Calculated properties

Calculations on the reaction Ir(hfac)(CO)2* + O* → Ir(hfac)(CO)* + CO2* on Ir(111) precovered with 5.0 O per nm² (1.61 nm² cell, hfac: hexafluoroacetylacetonate) with harmonic transition-state theory on RPBE//rev-vdW-DF2 (remark: the barrier may be far too high, as the path may not begin at the reactant's lowest pose; the barrier may be too low, as DFT didn't follow the whole path; DFT didn't follow the whole path; may be too fast, as any rise to the separated fragments isn't counted) yield a log10 of the forward rate constant in s⁻¹ (200 °C, per site at unit coverages) of -8.2, a log10 of the forward rate constant in s⁻¹ (300 °C, per site at unit coverages) of -4.4 and a log10 of the forward rate constant in s⁻¹ (400 °C, per site at unit coverages) of -1.8.